Simulation summary

Crystal & Space group & Functional & Remark & Alloy formation enthalpy from the Fmmm parent compounds Ti$_5$Al$_3$ and Zr$_5$Al$_3$ [meV/atom] \\
\hline
Al$_3$TiZr$_4$ & Fmmm, No. 69 & MACE-MPA-0 (machine-learned potential) & doubtful: the cell and its end members may not have kept one structure & -15.18 \\